Calculated properties

Crystal, Symmetry, Case, Theory, Result, expt.
AlSr3LiSb2Se2, #10, -, r2SCAN+rVV10, shear modulus of elasticity 29 GPa; Young's modulus E 72 GPa, -
HfLu2K2O6, #12, -, DFT (r2SCAN), density 6.56 g/cm^3; decomposition energy (negative if stable) 25 meV atom⁻¹; cohesive energy Ec 6.30 eV/atom, -
SnCdTe2(11-23) surface, #160, -, r2SCAN+rVV10, surface energy 0.4 J/m2, -
Bi3Pd, #2, nonmagnetic calculation, DFT (r2SCAN), calculated band gap 0.0 eV, -
OsRe5Zr3(11-23) surface, #148, -, DFT (r2SCAN), surface energy 3.0 J/m2, -
ilmenite-type SnTiO3, #148, -, DFT (r2SCAN), mean atomic volume 16 Å³/atom, -
ZnY2(010) surface, #62, -, DFT (r2SCAN), surface energy 1.2 J/m2, -
BaNbF7, Pa-3, -, hybrid DFT (HSE06), calculated minimum direct band gap 7.15 eV, -
Pd6Na2Si, #225, -, DFT (r2SCAN), net spin moment 0.0 μB per atom, -
Y3NiSb3, P-3m1, -, DFT (r2SCAN), E_f -1.2 eV/atom, -
dysprosium orthogallate, #70, -, DFT (r2SCAN), density 7.61 g/cm^3; decomposition energy (negative if stable) 32 meV atom⁻¹, -
hcp iron, #194, -, DFT (r2SCAN), highest magnetic moment on any atom 2.87 μ_B; volume magnetization μ0M 2.65 T; magnitude of the spin polarisation of the Fermi-level density of states 74 %; energetic preference for ferromagnetism over the lowest-lying alternative ordering 110 meV per magnetic atom, "Fe (bcc, Im-3m): saturation magnetisation = 2.154 T (298 K); Fe (γ (fcc)): ordered moment = 0.7 μB (for Fe, precipitates in fcc copper, 1.5-4.6 K, neutron diffraction)"